According to DFT (r2SCAN), V$_{2}$MnFe in Fm-3m, #225 has a bulk modulus K of 112 GPa.